Calculated properties

Within HSE06, the (110) surface of Ca2Sn2AsP (space group P4mm) (5.9 Å film) (remark: doubtful: it includes the strain energy of another functional's geometry) is found to have a surface energy σ of 0.44 J m-2.